DFT results

| Compound | Symmetry | Case | Theory | Result |
|---|---|---|---|---|
| La2AgGa2 | P4/mbm | (100)-oriented surface, 7.1 Å film | r2SCAN | surface energy 1.0 J/m² |
| SrMg3SnN4 | Cm | - | PET-OMAD-S (machine-learned potential) | volume 14 Å³ per atom |